Calculated properties

r2SCAN meta-GGA gives Be on Ga's site next to S on O's site in beta-Ga2O3 (C2/m) (charge +3, on the O site with 4 Ga at 1.87 to 2.07 Å and the Ga site with 6 O at 1.94 to 2.07 Å, atom: S with 2 O at 1.58 to 1.59 Å, 1 Be at 2.12 Å and 1 Ga at 2.48 Å, part of the defect) a ground-state q_Bader(S) of 1.19 e.